Calculated properties

rev-vdW-DF2 predicts that C/W(100) (1.2 C atoms/nm², most stable site) has a maximum displacement of the host atoms of 0.41 Å and a host deformation energy of 0.66 eV.
rev-vdW-DF2 gives the transition state for diffusion of F into the Al-terminated γ-TiAl(110) surface (indices of the four-atom cell, the most weakly bound atom of an adsorbed layer of 10.2 F atoms/nm² (7 per cell), with the others left on the surface, between its most stable site up to 2.15 Å deep and that 2.15 to 5 Å deep) (remark: a whole plane shifted sideways, so it may depend on the slab's size) a greatest distance moved by a host atom under the combined influence of the cell's F atoms of 1.73 Å and an energy needed to deform the host lattice to accommodate all F atoms in the cell of 4.21 eV.
rev-vdW-DF2 predicts that subsurface interstitial F under the Si/Ti-terminated C54-TiSi2(131) surface (axes a < b < c, 1.4 F atoms/nm², most stable site 2.15 to 4.3 Å deep) (remark: metastable, as a structure with a displaced host atom lies lower) has a maximum displacement of the host atoms of 0.90 Å and a host deformation energy of 1.84 eV.
rev-vdW-DF2 gives subsurface N interstitial at the Al-terminated NiAl(100) surface (1.5 N atoms/nm², most stable site 2.15 to 4.3 Å deep) a maximum displacement of the host atoms of 0.44 Å and a host deformation energy of 0.97 eV.
rev-vdW-DF2 gives interstitial S in the Pt(111) subsurface (2.1 S atoms/nm², most stable site up to 2.15 Å deep) a maximum displacement of the host atoms of 0.63 Å and a host deformation energy of 2.18 eV.
rev-vdW-DF2 gives subsurface interstitial O under the TiN(100) surface (the most weakly bound atom of an adsorbed layer of 9.8 O atoms/nm² (7 per cell), with the others left on the surface, most stable site 2.15 to 4.3 Å deep) (remark: metastable, as a structure with a displaced host atom lies over 1 eV lower) a greatest distance moved by a host atom under the combined influence of the cell's O atoms of 0.92 Å and an energy needed to deform the host lattice to accommodate all O atoms in the cell of 13.46 eV.
rev-vdW-DF2 gives interstitial F in the subsurface of Si-terminated tetragonal WSi2(112) (the most weakly bound atom of an adsorbed layer of 4.8 F atoms/nm² (4 per cell), with the others left on the surface, most stable site 2.15 to 4.3 Å deep) (remark: metastable, as a structure with a displaced host atom lies lower) a greatest distance moved by a host atom under the combined influence of the cell's F atoms of 1.02 Å and an energy needed to deform the host lattice to accommodate all F atoms in the cell of 2.38 eV.